{"formula": "cubic zinc sulfide", "case": "Au_i", "xc": "r2SCAN", "remark": "a lower state may be missing", "number of unpaired electrons per defect of charge +1": 0.0, "number of unpaired electrons per defect of charge 0": 1, "number of unpaired electrons per defect of charge -1": 0.0}
{"formula": "alpha-tellurium dioxide", "sg": "P4_12_12, #92", "case": "Au_i", "xc": "r2SCAN", "remark": "a lower state may be missing; the spin is unsure", "number of unpaired electrons per defect of charge +3": 0.0, "number of unpaired electrons per defect of charge +2": 1, "number of unpaired electrons per defect of charge +1": 0.0, "number of unpaired electrons per defect of charge -1": 0.0, "local magnetic moment on the Au atom in charge state +2, within its PAW sphere [μB]": 0.37}
{"formula": "HfZrO4", "sg": "Cmmm", "case": "interstitial Ag", "xc": "r2SCAN", "remark": "the spin is unsure; a lower state may be missing", "number of unpaired electrons per defect of charge +3": 0.0, "number of unpaired electrons per defect of charge +2": 1, "number of unpaired electrons per defect of charge +1": 0.0, "number of unpaired electrons per defect of charge -1": 0.0, "local magnetic moment on the Ag atom in charge state +2, within its PAW sphere [μB]": 0.38}
{"formula": "2H-MoTe2", "sg": "P63/mmc", "case": "Cu on Mo's site", "xc": "r2SCAN+rVV10", "remark": "the spin is unsure", "number of unpaired electrons per defect of charge -2": 1, "local magnetic moment on the Cu atom in charge state -2, within its PAW sphere [μB]": 0.00}
{"formula": "monoclinic BiSbTe3", "sg": "P2/m, #10", "case": "Sn_Te, ordered alloy, Wyckoff 2n, coordinated by 1 Sb and 2 Bi at an average distance of 3.04 Å", "xc": "r2SCAN+rVV10", "number of unpaired electrons per defect of charge -1": 1, "number of unpaired electrons per defect of charge -2": 0.0}
{"formula": "orthorhombic ordered Mg0.5Zn0.5O", "sg": "Pmc2_1, #26", "case": "Ta_Mg, ordered alloy", "xc": "r2SCAN", "remark": "the spin is unsure", "number of unpaired electrons per defect of charge +3": 0.0, "number of unpaired electrons per defect of charge +2": 1}
{"formula": "alpha-bismuth selenide", "case": "Mo_Bi", "xc": "r2SCAN+rVV10", "remark": "the spin is unsure", "number of unpaired electrons per defect of charge +3": 0.0, "number of unpaired electrons per defect of charge +2": 1, "number of unpaired electrons per defect of charge +1": 2, "number of unpaired electrons per defect of charge 0": 3, "local magnetic moment on the Mo atom in charge state +2, within its PAW sphere [μB]": 1.22, "local magnetic moment on the Mo atom in charge state +1, within its PAW sphere [μB]": 1.91}
{"formula": "cubic ordered Ga0.25Al0.75P", "sg": "P-43m, #215", "case": "Nb_Al, ordered alloy", "xc": "r2SCAN", "remark": "the spin is unsure", "number of unpaired electrons per defect of charge +2": 0.0, "number of unpaired electrons per defect of charge +1": 1, "number of unpaired electrons per defect of charge 0": 2, "local magnetic moment on the Nb atom in charge state +1, within its PAW sphere [μB]": 0.68, "local magnetic moment on the Nb atom in charge state 0, within its PAW sphere [μB]": 1.29}